DFT results

## Co2NiSi3P6 [C2], at 4 GPa
r²SCAN results
density of electronic states g(E) within roughly 0.4 eV on either side of the Fermi level: 0.442 states/eV per atom

## Ti<sub>4</sub>IrPt<sub>3</sub>Ge<sub>4</sub> (titanium iridium platinum germanide) [P-43m]
PBEsol results
density of electronic states g(E) within roughly 0.4 eV on either side of the Fermi level: 0.732 states/eV per atom
Hill-averaged shear modulus G<sub>H</sub>: 50.15 GPa
Young's modulus (Voigt–Reuss–Hill average): 137.0 GPa
frequency of the highest optical mode at Γ in the computed cell: 286.2 cm-1
ΔH<sub>mix</sub> relative to TiPtGe (F-43m) and TiIrGe (F-43m): -1.998 meV/atom
Poisson's ratio (Voigt–Reuss–Hill average): 0.366

## intermetallic NiPdIn<sub>4</sub> [P4/mmm]
MS2 results
remark: doubtful
density of electronic states g(E) within roughly 0.4 eV on either side of the Fermi level: 0.372 states/eV per atom

## intermetallic BaY<sub>3</sub>Al<sub>8</sub> [P3m1]
LDA (VWN) results
density of electronic states g(E) within roughly 0.4 eV on either side of the Fermi level: 0.557 states/eV per atom

## Cu3Ge [Pm-3m]
PBEsol results
density of electronic states g(E) within roughly 0.4 eV on either side of the Fermi level: 0.309 states/eV per atom

## Ca<sub>2</sub>AlF<sub>8</sub> (calcium aluminum fluoride) [C2/m], +3% [100]/[010] shear strain
MVS results
density of electronic states g(E) within roughly 0.4 eV on either side of the Fermi level: 1.073 states/eV per atom

## BaSr3ZnAu [Pmm2]
PBEsol results
density of electronic states g(E) within roughly 0.4 eV on either side of the Fermi level: 1.109 states/eV per atom
frequency of the highest optical mode at Γ in the computed cell: 120.0 cm-1

## SmRh<sub>3</sub>C (samarium rhodium carbide) [Pm-3m]
r²SCAN results
remark: doubtful: the cell isn't fully relaxed
density of electronic states g(E) within roughly 0.4 eV on either side of the Fermi level: 1.132 states/eV per atom
degree of spin polarisation around E<sub>F</sub>: 72.30 %
maximum local spin moment: 5.328 μB